Sc2MgOs (space group P4/mmm)
functional: r2SCAN meta-GGA
resistivity at 300 K of a square wire 8 nm wide in r2SCAN: 14.3 μΩ cm

LaI2 (space group I4/mmm)
functional: r2SCAN meta-GGA
resistivity at 300 K of a square wire 8 nm wide in r2SCAN: 59.5 μΩ cm